In3AlAs4 (space group P-43m), Ir on Al's site, an ordered alloy
functional: HSE06
d_min(Ir–As), q = +2: 2.37 Å
off-center displacement of Ir (charge state +2): 0.01 Å
d_min(Ir–As), q = +1: 2.38 Å
off-center displacement of Ir (charge state +1): 0.09 Å
d_min(Ir–As), q = -1: 2.43 Å
off-center displacement of Ir (charge state -1): 0.01 Å